First-principles data

We ran transition-state theory on optB88-vdW//r2SCAN+rVV10 on trimethylindium adsorbed on a full inhibitor layer of butanethiol (bound by BuSH + OH* → C4H9S* + H2O; 3.3 per nm²), less one molecule per cell, on amorphous HfO2 with 6.7 OH per 100 Å² of surface (1.19 nm² cell) (remark: not checked against measurements; one patch of a glass that a learned potential made; with estimated vibrations) and found that its Arrhenius activation energy of molecular desorption (250 °C) is 1.06 eV, its log10 of the rate constant of molecular desorption in s⁻¹ (150 °C) is 6.2, its log10 of the rate constant of molecular desorption in s⁻¹ (250 °C) is 8.6 and its log10 of the rate constant of molecular desorption in s⁻¹ (350 °C) is 10.2.
When the reaction O-H* + TiI4 → O-TiI3* + HI at a full inhibitor layer of (dimethylamino)trimethylsilane (bound by SiMe3(NMe2) + H* → SiC3H9* + C2H7N; 0.7 per nm²) on methylated a-SiO2 slab modeling SiOCH, bearing 2.8 Si-CH3 groups and 1.4 OH groups per nm² (1.45 nm² cell) is calculated with r2SCAN+rVV10 (remark: one patch of a glass that a learned potential made; the slab may have a lower form), the reacting H-I distance at the transition state is 1.82 Å, the reacting Ti-O distance at the transition state is 1.90 Å, the reacting O-H distance at the transition state is 1.30 Å and the reacting Ti-I distance at the transition state is 3.40 Å.
When the reaction [C2H3O2]* + MoF6 → F* + [C2H3O2]MoF5* at a full inhibitor layer of acetic acid (bound by AcOH → C2H3O2* + ½ H2; 5.6 per nm²) on bare TiN(100) (1.78 nm² cell, gas at 10 Pa) is calculated with transition-state theory on rev-vdW-DF2//r2SCAN+rVV10 (remark: not checked against measurements; each molecule is taken to wait as the bound ion; from a constrained structure, not a true saddle; its electronic state is in doubt; the adsorbed precursor is ionized, so this holds only at about one per cell; with estimated vibrations), the log10 of the rate constant of the reaction from the adsorbed state in s⁻¹ (400 °C) is 3.7.
We ran transition-state theory on optB88-vdW//r2SCAN+rVV10 on the reaction C2H2N3* + H2 → triazole + H* at a full inhibitor layer of 1,2,4-triazole (bound by triazole → C2H2N3* + ½ H2; 5.4 per nm²) on bare copper(111) (1.48 nm² cell, gas at 10 Pa) (remark: r2SCAN+rVV10 missed its lab check on layers' densities and losses; a higher saddle may lie on the way; a lower path may exist; an unconfirmed saddle; with estimated vibrations) and found that its log10 of the reverse rate constant in s⁻¹ (250 °C) is 4.8 and its log10 of the reaction probability per collision (250 °C) is -11.9.